DFT results

According to r2SCAN with spin–orbit coupling, electrons in BeZnSe2 (I-42d, no. 122) has a Seebeck coefficient at 300 K (doping 1e+18 per cm³) of -402 μV/K, a Seebeck coefficient at 300 K (doping 1e+19 per cm³) of -215 μV/K, a Seebeck coefficient at 300 K (doping 1e+20 per cm³) of -77 μV/K and a Seebeck coefficient at 300 K (doping 1e+21 per cm³) of -35 μV/K. At the PBEsol with spin–orbit coupling level, YTe2 (P4/nmm, no. 129) shows a resistivity rise at 300 K of 0.34 % per K, a resistivity at 77 K of 6.2 μΩ cm, a resistivity of 8nm wire along best of three axes at 300 K of 47 μΩ cm, a current weighted mean free path at 300 K of 11 nm, a Drude lifetime at 300 K of 7.5 fs and an electronic thermal conductivity by Wiedemann Franz at 300 K of 25 W/(m K).